Computed values

Compound; Symmetry; System; Theory; Calculated band-gap energy [eV]
tetragonal CdBaAsF(100) surface; P4/nmm; 10.9-Å-thick slab; WC; 0.98